Computed values

1. hydroxyl-terminated α-Al$_{2}$O$_{3}$(0001) at a bridging OH coverage of 15.3 nm⁻², O atom (in CH3O3S, which has no bond to the surface; bonded to S; accepting 2 H bonds from O) of reacted MeSO3H (split into CH3O3S (with no bond to the surface) and H (on O)), adsorption density 0.73 nm⁻²: PBEsol ΔSCF on r2SCAN+rVV10 geometries (remark: its lab check passed, but had no case like this; other products may be lower) BE(O 1s) relative to E$_{vac}$ of the surface prior to adsorption (single-line experimental calibration) 536.19 eV, O 1s binding energy shift relative to the substrate peak 1.85 eV